As₄Ca₄CdZn in Cm by PET-OMat-S (machine-learned potential) → E_f -0.9 eV atom⁻¹
Ba₂CuP₂Pd in P6̄m2 by LDA → E_f -0.9 eV atom⁻¹
LaRu2Al2B in P4/mmm by PET-OMat-S (machine-learned potential) → E_f -0.6 eV atom⁻¹
In4AlSb5 in Imm2 by r2SCAN → E_f -0.2 eV atom⁻¹
ZrNbW2N4 in Pmm2 by r2SCAN → E_f -0.9 eV atom⁻¹
CrFe₄Pd in F4̄3m by PBEsol (remark: doubtful) → E_f 0.1 eV atom⁻¹
Zr2NbB6 in P6/mmm by r2SCAN → E_f -1.0 eV atom⁻¹
NNbO in C2/m by MACE-MPA-0 (machine-learned potential) → E_f -1.7 eV atom⁻¹
N₃Ti₂Y in P3̄m1 by HSE06 (remark: doubtful: it includes the strain energy of another functional's geometry) → E_f -1.7 eV atom⁻¹
O₅PbW in Cm by optB86b-vdW (remark: doubtful: it includes the strain energy of another functional's geometry) → E_f -1.6 eV atom⁻¹
GaB2AlN3As in Pm by LDA → E_f -0.6 eV atom⁻¹
GaInSe₂ in P2₁/m by PBEsol (remark: doubtful: it relaxed to a cell whose proportions differ from the given one's by over 8%) → E_f -0.4 eV atom⁻¹